With r2SCAN+rVV10, we obtain for CaLiSb (Pnma) a mass per unit volume of 3.85 g cm⁻³, an energy relative to the most stable decomposition products of -99 meV per atom and a cohesive energy (E_coh) of 3.32 eV per atom. Calculations on defect chalcopyrite Al2HgS4 with DFT (r2SCAN) yield a mass per unit volume of 3.98 g cm⁻³ and an energy relative to the most stable decomposition products of -34 meV per atom. In experiments on Al2HgS4 (I-4), the density is 4.11 g/cm³ (tetragonal, chalcopyrite type, X-ray density). Calculations on BCSc (P63/mmc) with r2SCAN+rVV10 yield a mass per unit volume of 4.22 g cm⁻³, an energy relative to the most stable decomposition products of 31 meV per atom, a cohesive energy (E_coh) of 6.77 eV per atom and a N(EF) of 0.11 per eV per atom. Calculations on As6Ca2Y7 (P-3m1) with DFT (r2SCAN) yield a mass per unit volume of 4.46 g cm⁻³, an energy relative to the most stable decomposition products of 28 meV per atom, a cohesive energy (E_coh) of 4.77 eV per atom and a N(EF) of 0.28 per eV per atom. Calculations on I (Cmcm) with r2SCAN+rVV10 yield a mass per unit volume of 5.09 g cm⁻³, an energy relative to the most stable decomposition products of 102 meV per atom, a cohesive energy (E_coh) of 1.35 eV per atom and a N(EF) of 0.86 per eV per atom. In experiments on I (Cmce), the density is 5 g/cm³ and the cohesive energy is 1.11 eV per atom (298 K). With DFT (r2SCAN), we obtain for MoTa (P4/nmm) a mass per unit volume of 13.79 g cm⁻³, an energy relative to the most stable decomposition products of 15 meV per atom, a cohesive energy (E_coh) of 6.98 eV per atom and a N(EF) of 0.66 per eV per atom. With rev-vdW-DF2, we obtain for STaTe (R3m) a mass per unit volume of 8.25 g cm⁻³, an energy relative to the most stable decomposition products of 78 meV per atom and a N(EF) of 1.22 per eV per atom. With DFT (r2SCAN), we obtain for BeLi2Si (R-3m) a mass per unit volume of 1.50 g cm⁻³, an energy relative to the most stable decomposition products of 47 meV per atom, a cohesive energy (E_coh) of 3.08 eV per atom and a N(EF) of 0.10 per eV per atom. With DFT (PBEsol), we obtain for Ca2InN (Cmcm) a mass per unit volume of 4.06 g cm⁻³ and a N(EF) of 0.31 per eV per atom. Experimentally, Ca2InN (orthorhombic) has a density of 3.915 g/cm³ (single crystal, 160 K, X-ray density from lattice parameters). Calculations on Ag4I4PbSe (P3m1) with DFT (r2SCAN) yield a mass per unit volume of 6.11 g cm⁻³ and a cohesive energy (E_coh) of 2.53 eV per atom. With DFT (r2SCAN), we obtain for Be2CuNi2Si (P-3m1) a mass per unit volume of 6.43 g cm⁻³, an energy relative to the most stable decomposition products of 23 meV per atom, a cohesive energy (E_coh) of 4.61 eV per atom and a N(EF) of 0.34 per eV per atom. Calculations on BiCl (C2/m) with r2SCAN+rVV10 yield a mass per unit volume of 6.51 g cm⁻³, an energy relative to the most stable decomposition products of 33 meV per atom and a cohesive energy (E_coh) of 2.71 eV per atom.